Q: What does DFT-r2SCAN give for interstitial H in amorphous In-Hf oxide (In:Hf = 5:1) (mean over samples) (remark: a learned potential made the glass; not checked against measurements; the RPA puts such levels lower in energy; some of its traps are shallow in r2SCAN, and may ionise in a larger cell)?
A: The transition level below conduction band (+1/-1, between each charge's most stable site) is -0.76 eV.

Q: What does DFT-r2SCAN give for N_O in amorphous In-Ga oxide (In:Ga = 1:5) (at the position of a host O atom formerly bound to Ga (1.84 Å), Ga (1.91 Å) and Ga (1.95 Å)) (remark: a learned potential made the glass; not checked against measurements, and a related check on crystals missed; a single hole may be bound too weakly; one site in one model)?
A: The transition level below conduction band (+1/0) is 1.36 eV, the transition level below conduction band (0/-1) is 1.01 eV, the transition level above valence band (+1/0) is 0.59 eV and the transition level above valence band (0/-1) is 0.94 eV.

Task: estimate the DD-PBE0 result for N on O's site in amorphous In-Ga-Zn oxide (In:Ga:Zn = 5:1:3) (at an O site originally bonded to Zn at 1.91 Å, Zn at 1.99 Å, In at 2.25 Å) (remark: a learned potential made the glass; not checked against measurements, and a related check on crystals missed; a single hole may be bound too weakly; one site in one model).
Answer: transition level below conduction band (+1/0) 0.26 eV